DFT results

* amorphous HfO2 surface with OH at an areal density of 6.7 nm⁻², surface Hf atom (bonded to 6 O, and to Cl of the adsorbate; 3.3 Å below the adsorbate-free surface's top heavy atom) beside intact adsorbed SiMe3Cl, adsorption density 0.84 nm⁻²: r2SCAN on r2SCAN+rVV10 geometries (remark: one small patch, and a learned potential made the glass) Bader charge of Hf (ground state) 2.60 e, Bader charge of Hf (with the core hole, counting its charge) 2.74 e